Calculated properties

Q: What does DFT-r2SCAN give for an interstitial hydrogen atom complexed with a zirconium substitutional on hafnium in polar orthorhombic hafnia (Pca21) (charge +1, C1 symmetry, atom: the defect's H, with 1 O, 1 Zr and 1 Hf as neighbours)?
A: The H···A distance (A = nearest acceptor faced by O–H, here O) is 1.98 Å, the O···O distance to the nearest acceptor that the O–H bond points toward is 2.71 Å and the ∠O–H···O (nearest acceptor faced by O–H) is 130 deg.